DFT results

gaseous TiEtCl, name: chloro(ethyl)titanium | ωB97M-V//ωB97X-D3(BJ) | ground-state spin multiplicity: 3
the gas-phase ion-pair formation e⁻ + ZrCpH3 → ZrCpH2⁺ + H⁻ + e⁻ | ωB97M-V//ωB97X-D3(BJ) (remark: not checked against measurements) | thermochemical threshold energy at 0 K: 8.63 eV
gaseous VCl2, name: vanadium dichloride | ωB97M-V without VV10//ωB97X-D3(BJ) | dipole moment: 0.00 D
dissociative ionization of gaseous HfOF2 into HfOF + F⁺ + 2 e⁻ by electron impact | CCSD(T)//ωB97X-D3(BJ) (remark: not checked against measurements) | thermochemical threshold energy at 0 K: 23.67 eV
Si(110) covered with adsorbed H, gain peak (mostly the Si-H stretch of SiH bonded to Ge and two Si) in the infrared difference spectrum (after less before, reacting groups only, field normal to the surface, 20 cm-1 line width) of the step H* + H* → H2(g) (at two bonded surface atoms (Si-H and Ge-H)), 1.3 nm² per periodic cell | r2SCAN+rVV10 (remark: not checked against measurements; this method's intensities are noisy on Si and Ge, and weak ones by twofold or more; the product may have lower forms) | infrared intensity gained (per cell, as that of one line of the same height): 11 km/mol
(Li, Ta)-codoped w-AlN with Li on 16.7% and Ta on 16.7% of cation sites, σ = 0, monodomain, single SQS configuration, Al32Li8Ta8N48 | LDA (remark: the same calculation in r2SCAN+rVV10 missed its lab check; uncertain, as one strain is very soft; functionals disagree widely) | piezoelectric constant d33: 131.5 pm/V
Al3Ti [I4/mmm], Cl on Al's site, the 4d Al site, D022 structure | RPBE + defect scattering theory (remark: not checked against measurements) | residual resistivity in the dilute limit (averaged over directions): 13.9 μΩ cm per at.%
gaseous TaCl4(OPh), name: tetrachloro(phenoxo)tantalum | PBE0-D3(BJ)//ωB97X-D3(BJ) (remark: not checked against measurements) | vertical ionization energy: 8.89 eV | adiabatic ionization energy: 8.32 eV | vertical electron affinity: 1.58 eV | adiabatic electron affinity: 2.15 eV | anion vertical detachment energy: 2.51 eV